Calculated properties

compound  symmetry  case  functional  remark  result
zinc-blende SiGe  F-43m  Fe on Si's site, an ordered alloy, charge 0, spin 2, about C3v symmetry  PBEsol on HSE06 geometries  not a gapped ground state in this method  net spin magnetization summed over all Fe sites 3.26 electrons; net spin magnetization summed over all Ge sites 0.40 electrons; net spin magnetization summed over all Si sites 0.34 electrons
GaN  -  Zn–Fe complex (Zn_Ga–Fe_Ga), charge state 0, total spin 2, approximate point group C1  DD-PBE0 on HSE06 geometries  -  net spin magnetization summed over all Fe sites 3.70 electrons; net spin magnetization summed over all Ga sites 0.13 electrons; net spin magnetization summed over all N sites 0.18 electrons; net spin magnetization summed over all Zn sites -0.01 electrons
zircon-type HfSiO4  -  substitutional Fe impurity at the Hf site (Fe_Hf), q = -1, S = 5/2, near-D2d symmetry  HSE06 hybrid DFT  -  net spin magnetization summed over all Fe sites 4.37 electrons; net spin magnetization summed over all Hf sites 0.01 electrons; net spin magnetization summed over all O sites 0.59 electrons; net spin magnetization summed over all Si sites 0.02 electrons